- MoCo2Al (space group P4/mmm): EAM (force field) (remark: doubtful: it relaxed to a cell whose proportions differ from the given one's by over 8%) bulk modulus B0 108 GPa